Computed values

[HSE06] In4AlBi3Sb2 (C2) (remark: doubtful: it includes the strain energy of another functional's geometry): energy relative to the composition-weighted average of In4AlSb5 and In4AlBi5 in their I-4 forms = 2.879 meV/atom